Computed values

formula & case & method & remark & magnetic moment on Re [μB] & nearest-neighbor distance of Re [angstrom] \\
\hline
Re atom occupying an Cu site in amorphous Cu₅₀Zr₅₀ & mean over sites & DFT-r2SCAN & a learned potential made the glass & 0 & 2.57 \\